First-principles data

With r2SCAN, we obtain for Ge2 Pb1 Rb2 Te4 (space group C2/m) an average of the 14 shortest interatomic distances from the Rb site of 4.035 angstrom.